Computed values

1. Sc5C3N [P6_3mc, no. 186], +1.5% shear strain between [0001] and [1-100]: DFT (r2SCAN) (remark: without LO-TO splitting) maximum zone-center phonon frequency (no LO-TO splitting) 701 cm⁻¹
2. In5P4As [I-4m2]: PET-OMAD-S+D3(BJ) (machine-learned potential) (remark: without LO-TO splitting) maximum zone-center phonon frequency (no LO-TO splitting) 334 cm⁻¹